Calculated properties

crystal & space group & method & result \\
\hline
Ba8InGa2 & Imm2 & r2SCAN & nearest neighbours (Ba–Ga) 3.43 Å; nearest neighbours (Ba–In) 3.45 Å \\
Pd4Pt3Au & C2/m & r2SCAN & sizes of spin moments (with spin-orbit coupling, Pd) 0.00 μB; sizes of spin moments (with spin-orbit coupling, Pt) 0.00 μB; net spin moment (with spin-orbit coupling) 0.00 μB per formula unit \\